Calculated properties

1T-HfS2 (P-3m1), sheet, 2 layers by HSE06@PBE -> valence band maximum below the vacuum level 6.87 eV
LaNbO4(001) (#88), 8.8 Å film by GGA-PBE -> valence band maximum below the vacuum level 6.91 eV
Tl2ClBr (R-3m), (11-20) surface, 4.5 Å film by vdW-DF-C09 -> valence band maximum below the vacuum level 5.76 eV
Cu4OS (P-43m), (110) surface, 6.4 Å film by GGA-PBEsol -> valence band maximum below the vacuum level 5.27 eV
ordered In0.5Ga0.25Al0.25As(010) (#8), 10.4 Å film by r²SCAN -> valence band maximum below the vacuum level 5.25 eV
Ge2PBr, sheet by r²SCAN -> valence band maximum below the vacuum level 5.72 eV
GeSiO3 (R-3), sheet, 2 layers by rev-vdW-DF2 -> valence band maximum below the vacuum level 5.67 eV
ordered W0.5Mo0.5S1.5Se0.5 (#8), two-dimensional structure, 1 layer by HSE06@PBE (remark: doubtful) -> valence band maximum below the vacuum level 6.03 eV
ScGaZnO4 (R3m), (11-20) surface, 6.5 Å film by r²SCAN -> valence band maximum below the vacuum level 6.37 eV
monoclinic HfO2(010) (#14), 7.8 Å film by HSE03 -> valence band maximum below the vacuum level 4.64 eV
Ta2O5 (Cmmm), (010) surface, 6.5 Å film by GGA-PBEsol -> valence band maximum below the vacuum level 5.65 eV
InAl2As3(010) (#44), 6.2 Å film by RPBE+D3 -> valence band maximum below the vacuum level 4.98 eV
Sn2SSe (R-3m), (11-20) surface, 8.3 Å film by optB86b-vdW -> valence band maximum below the vacuum level 4.67 eV
Sb2Te3 (#166), two-dimensional structure, 3 layers by HSE -> valence band maximum below the vacuum level 4.73 eV
ScSbSeTe2 (R3m), sheet, 1 layer by PBE+D3(BJ) (remark: doubtful) -> valence band maximum below the vacuum level 4.39 eV
LiI, (001) surface slab, about 15 Å thick by GGA-PBE -> valence band maximum below the vacuum level 5.96 eV
alpha′-Ga2S3(010) (#9), 9.6 Å film by HSE06@PBE -> valence band maximum below the vacuum level 6.90 eV
ordered InTe0.25Se0.5S0.25 (#8), two-dimensional structure, 2 layers by rVV10 (remark: doubtful) -> valence band maximum below the vacuum level 5.41 eV
BiSb(11-20) (#160), 8.9 Å film by GGA-PBE -> valence band maximum below the vacuum level 4.29 eV
cubic SrF2(311) (#225), 5.3 Å film by GGA-PBEsol -> valence band maximum below the vacuum level 5.78 eV; vs lab value: SrF2 (Fm-3m): ionisation energy 10.96 eV (printed as work function, Fermi energy plus half the gap)
SrAl2Si2(11-20) (#164), 4.2 Å film by GGA-PBE -> valence band maximum below the vacuum level 4.07 eV
SnGeSiN4(010) (#11), 6.3 Å film by GGA-PBE -> valence band maximum below the vacuum level 5.91 eV
Y3Sc2InN6, (010) surface slab, about 7 Å thick ({110} on the underlying tetragonal axes), with La for the outermost Y by AM05 -> valence band maximum below the vacuum level 1.55 eV
tetragonal CuI, two-dimensional structure, 3 layers by PBEsol+D3(BJ) -> valence band maximum below the vacuum level 4.64 eV; vs lab value: CuI (F-43m): ionisation energy 5.2 eV
Cd2ZnS2Se(100) (#119), 6.1 Å film by LDA -> valence band maximum below the vacuum level 5.81 eV
GaAl4P5 (Imm2), (100) surface, 5.8 Å film by LDA -> valence band maximum below the vacuum level 5.66 eV
chalcopyrite CuGaSe2(110), 9.8 Å film by GGA-PBE -> valence band maximum below the vacuum level 5.13 eV
ordered Sr0.25Ca0.75O(010) (#12), 5.2 Å film by GGA-PBEsol -> valence band maximum below the vacuum level 3.19 eV
In2Ga2SSe3 (Cm), sheet, 1 layer by PBE+rVV10L (remark: doubtful) -> valence band maximum below the vacuum level 6.16 eV
ZnInAlS4(11-20) (#160), 5.9 Å film by HSE (remark: doubtful: the cells may differ in a second way, such as a distortion that only some of them made, so their differences needn't come from the stated change) -> valence band maximum below the vacuum level 6.57 eV
Sr2HfSiO6(110) (#225), 10.9 Å film by r²SCAN -> valence band maximum below the vacuum level 5.30 eV
ordered Mg0.5Zn0.5O(11-20) (#156), 8.2 Å film by GGA-PBE -> valence band maximum below the vacuum level 5.74 eV